Calculated properties

Calculations on the reaction P-O + H2 → P-H + H-O of one molecule with one P-O bond in P-doped silica glass (PSG, atomic P/Si = 1/8, Si₃₂P₄O₇₄ supercell) (at one 1.58 Å bond picked for a low product, with the attacked P bonded to 4 O, and the leaving O to 1 P and 1 Si at an angle of 147° to the bond, in the product) with r2SCAN+rVV10 (remark: the glass is a bond-switching model) yield a distance from the attacked P to the leaving O of 3.37 Å, a distance from the attacked P to the molecule's attacking H of 1.39 Å, a distance from the molecule's attacking H to the transferred H of 3.07 Å and a distance from the leaving O to the transferred H of 0.97 Å.